When Rh₄Ir₅Pt [C2/m] is calculated with DFT (r2SCAN), the ε2^inter(3 eV) is 16 and the ε2^inter(5 eV) is 4.4.
We ran r²SCAN+rVV10 on C₁₀H₄Cl₅NO₂S [P-1] and found that its mean net atomic charge of C from Bader analysis is 0.08 e, its mean net atomic charge of H from Bader analysis is 0.10 e, its mean net atomic charge of O from Bader analysis is -0.51 e, its mean net atomic charge of N from Bader analysis is 0.29 e, its mean net atomic charge of S from Bader analysis is 0.40 e and its mean net atomic charge of Cl from Bader analysis is -0.17 e.
We ran DFT (r2SCAN) on KTiHF₆ [P1] and found that its electric field gradient Vzz at K is 0.93 ×10²¹ V/m², its quadrupole asymmetry parameter for potassium is 0.68, its K quadrupolar coupling constant CQ (absolute value) is 1.36 MHz, its frequency of the uppermost K NQR line is 0.731 MHz, its electric field gradient Vzz at Ti is -5.21 ×10²¹ V/m² and its quadrupole asymmetry parameter for titanium is 0.74.
We ran r²SCAN+U+rVV10 on Cs₂NaCrCl₆ [Fm-3m] and found that its B/G is 1.64, its longitudinal wave velocity is 3.80 km s⁻¹, its transverse sound velocity is 2.20 km s⁻¹, its Debye velocity is 2.44 km s⁻¹, its T_Debye is 244 K and its minimum lattice thermal conductivity is 0.51 W m-1 K-1.
We ran DFT (r2SCAN) on PbZr(BO₃)₂ [R-3c] and found that its B 2p orbital occupancy per atom is 1.0, its barycentre of the filled part of the B 2p band referenced to the valence band edge Ev is -4.69 eV, its O 2p orbital occupancy per atom is 4.9 and its barycentre of the filled part of the O 2p band referenced to the valence band edge Ev is -3.02 eV.
We ran DFT (r2SCAN) on SnW2O8 [P2/c] and found that its electron effective mass at 7° from the a axis is 0.84 m0, its effective electron mass in the b direction is 0.93 m0 and its conduction-band effective mass at 7° from the normal to the (001) plane is 1.0 m0.
We ran DFT (r2SCAN) on LaMo6Se8 [R-3] and found that its La 5d orbital occupancy per atom is 1.7, its La 4f orbital occupancy per atom is 0.2, its lanthanum 4f band centre (filled states only, Fermi level at zero) is -2.10 eV, its Mo 4d orbital occupancy per atom is 5.2, its molybdenum 4d band centre (filled states only, Fermi level at zero) is -2.46 eV and its Se 4p orbital occupancy per atom is 4.4.
When K2PdBr4Cl2 [C2/m] is calculated with r²SCAN+rVV10, the Cl 3p orbital occupancy per atom is 5.5 and the barycentre of the filled part of the Cl 3p band referenced to the valence band edge Ev is -2.03 eV.
We ran DFT (r2SCAN) on HfPd3Al2 [P-3m1] and found that its electric field gradient Vzz at Hf is -2.40 ×10²¹ V/m², its quadrupole asymmetry parameter for hafnium is 0.00, its Hf quadrupolar coupling constant CQ (absolute value) is 196 MHz and its frequency of the uppermost Hf NQR line is 42.0 MHz.
When Rh6IrPd [P4/mmm] is calculated with DFT (r2SCAN), the average volume per atom is 13.9 A^3/atom.
We ran DFT (r2SCAN) on KRu2O8 [C2/m] and found that its μ_0M_s is 0.062 T and its spin polarization at EF is 100 %.
We ran DFT (r2SCAN) on Sc₂ZnAl₃ [R-3m] and found that its magnetic moment on the scandium atom is 0.12 μB.